Simulation summary

interstitial hydrogen near the interface between amorphous Al2O3 and monolayer WSe2, 0.4 Å into the monolayer WSe2 from interface 2, bonded to 1 O at charge +1, bonded to 1 Al at charge -1, Fermi level at the VBM of monolayer WSe2, against H2 molecules by r2SCAN+rVV10 (remark: one site in one model; a charge may be bound only by the small cell; not checked against measurements) => formation energy of the 0 charge state 1.86 eV
interstitial oxygen near the interface between amorphous ZrO2 and the underlying amorphous SiO2, 0.4 Å into the amorphous ZrO2 from interface 1, bonded to 1 O + 1 Zr at charge +2, bonded to 1 Si + 1 Zr at charge -2, Fermi level at the VBM of amorphous ZrO2, against O2 molecules by HISS (remark: one site in one model; includes a wider rearrangement of the stack; not converged with the cell's size; not checked against measurements) => formation energy of the +2 charge state -1.15 eV, formation energy of the +1 charge state -0.19 eV, formation energy of the 0 charge state 1.52 eV, formation energy of the -1 charge state 3.60 eV, formation energy of the -2 charge state 5.19 eV
CC(O)CO* on Ir(100) by RPBE//rev-vdW-DF2 (remark: the same calculation in rev-vdW-DF2 missed its lab check) => formation energy referenced to gas-phase CH4, H2O and H2 5.53 eV
CH3CHOH adsorbed on Ru(0001) precovered with 1.3 dmpd per nm², 1.59 nm² cell, dmpd: 2,4-dimethylpentadienyl by RPBE//rev-vdW-DF2 (remark: the same calculation in rev-vdW-DF2 missed its lab check on clean surfaces) => formation energy referenced to gas-phase CH4, H2O and H2 2.65 eV
N on O's site near the interface of amorphous Al2O3 on amorphous InGa3Zn2O8, 0.7 Å into the amorphous Al2O3 from interface 1, at a site bonded to 3 Al, Fermi level at the VBM of amorphous InGa3Zn2O8, against N2 molecules and O2 molecules by DFT (r2SCAN) (remark: one site in one model; includes a wider rearrangement of the stack; not converged with the cell's size; not checked against measurements) => formation energy of the +1 charge state 4.24 eV
N_O point defect close to the interface of amorphous HfO2 on amorphous InGaZn4O7, 5.5 Å into the amorphous HfO2 from interface 2, at a site bonded to 4 Hf, Fermi level at the VBM of amorphous InGaZn4O7, against N2 molecules and O2 molecules by DFT (r2SCAN) (remark: one site in one model; not checked against measurements) => formation energy of the 0 charge state 5.55 eV, formation energy of the -1 charge state 6.35 eV
O_i in the interfacial region of HfO2 on Si(001), 8.0 Å into the Si from interface 2, the lower (001) face of Si against HfO2, bonded to 2 Si at charge 0, Fermi level at the VBM of Si, against O2 molecules by hybrid DFT (HSE06) (remark: one site in one model; not converged with the cell's size; not checked against measurements) => formation energy of the 0 charge state -2.75 eV
an O vacancy near the interface of HfO2 on GaAs(110), 5.4 Å into the amorphous HfO2 from interface 1, the upper (110) face of GaAs against HfO2, at a site bonded to 3 Hf, Fermi level at the VBM of GaAs, against O2 molecules by HISS (remark: one site in one model; not checked against measurements) => formation energy of the +1 charge state 5.70 eV, formation energy of the 0 charge state 6.88 eV
AlH(acac) adsorbed on Al/Cu-terminated η2-CuAl(001) (axes b < c < a), acac: acetylacetonate by optB88-vdW//rev-vdW-DF2 (remark: the same calculation in rev-vdW-DF2 missed its lab check) => formation energy ΔE_f with respect to solid aluminum and gaseous CH4, H2O and H2 1.31 eV
CH3O adsorbed on Mo(110) precovered with 8.9 Cl per nm², 1.12 nm² cell by RPBE//rev-vdW-DF2 (remark: the same calculation in rev-vdW-DF2 missed its lab check on clean surfaces; the layer rearranges into a higher form than its reference, and a lower one may exist) => formation energy referenced to gas-phase CH4, H2O and H2 1.74 eV, change in adsorption energy relative to the clean surface (positive = weaker binding) 1.43 eV
interstitial H near the interface of Si3N4 on GaN(1-100), 0.0 Å into the GaN from interface 2, bonded to 1 N at charge +1, bonded to 1 Si at charge -1, Fermi level at the VBM of GaN, against H2 molecules by HISS (remark: one site in one model; the defect moves or rebonds away from this site; the H stays a proton, with its electrons on the stack's own atoms; not checked against measurements) => formation energy of the 0 charge state 1.33 eV
one F atom replacing one O atom in amorphous In-Ga-Zn oxide (In:Ga:Zn atomic ratio 2:3:1), E_F = E_CBM, chemical potentials from ½F2 and ½O2, O site with bonds of 1.86 Å to Ga, 2.05 Å to Zn, and 2.10 and 2.30 Å to In before substitution by DD-PBE0 (remark: a learned potential made the glass; not checked against measurements; one site in one model) => energy required to form the defect in charge state +1 -0.47 eV
adsorbed ZrHI3 on the Al-terminated ZrAl3(110) slab in the D0₂₃ structure by r2SCAN+rVV10//rev-vdW-DF2 (remark: the same calculation in rev-vdW-DF2 missed its lab check) => formation energy, ΔE_form, using solid Zr, HI gas and H2 gas as references -7.02 eV
Al(N(CH3)2)I adsorbed on Al/Cu-terminated θ-CuAl2(101) by RPBE//rev-vdW-DF2 (remark: the same calculation in rev-vdW-DF2 missed its lab check) => formation energy relative to Al(s), CH4(g), NH3(g), HI(g) and H2(g) 0.47 eV
Cl_i defect in amorphous In-Ga-Zn oxide, cation ratio In:Ga:Zn = 5:1:6, where at net charge -1 it sits as a chloride ion forming 2.34 Å, 2.43 Å and 2.51 Å Cl–Zn bonds, electron chemical potential at the CBM, referred to (1/2)Cl2 by DD-PBE0 (remark: a learned potential made the glass; not checked against measurements; one site in one model; includes a lasting rearrangement of the glass) => energy required to form the defect in charge state -1 -1.12 eV
Al(Me-amd)(CH3) adsorbed on Al/Ru-terminated RuAl(110), Me-amd: N,N'-dimethylacetamidinate by rev-vdW-DF2 (remark: this method missed its lab check) => formation energy ΔE_f with respect to solid aluminum and gaseous CH4, NH3 and H2 1.95 eV